[HSE06] orthorhombic Cs2RbMnO4(100) surface (#44), film thickness 12.5 Å: ionization potential (IP) = 4.38 eV
[HISS] triclinic In2SiS2Se (#2), 2D form, 2L: ionization potential (IP) = 5.10 eV
[r2SCAN] RbAuSeS2 (C2/c), (001) surface, 13.7 Å film: ionization potential (IP) = 5.10 eV
[r2SCAN+D3(BJ)-ATM] Li2BaSrSb2 (P-3m1), (11-20) surface, 4.8 Å film: ionization potential (IP) = 3.22 eV
[PBEsol] monoclinic AuGaS2(010) surface (#9), film thickness 16.8 Å: ionization potential (IP) = 5.58 eV
[PBEsol] tetragonal CsHS(101) surface (#87), film thickness 18.0 Å: ionization potential (IP) = 4.39 eV
[HSE06] orthorhombic Cd2Zn3S4Se(100) surface (#44), film thickness 7.9 Å: ionization potential (IP) = 6.50 eV
[HSE06] tetragonal K2OsO2Cl4(101) surface (#139), film thickness 5.4 Å: ionization potential (IP) = 7.20 eV
[HISS] rhombohedral MgLa2HfO6(11-20) surface (#148), film thickness 11.4 Å: ionization potential (IP) = 7.26 eV
[PBEsol+D3] trigonal CaMg2S3(11-20) surface (#164), film thickness 9.4 Å: ionization potential (IP) = 4.38 eV
[PBEsol] Sb4Te3 (R-3m), (11-20) surface, 8.6 Å film: ionization potential (IP) = 4.45 eV
[LDA] In3Ga2P5 (Imm2), (010) surface, 10.1 Å film: ionization potential (IP) = 5.18 eV